{"compound": "LiCd2InS4", "space_group": "Cm", "method": "full matrix elements in PBEsol, on HSE06's bands", "electron mobility from full matrix elements [cm²/(V s)]": 220}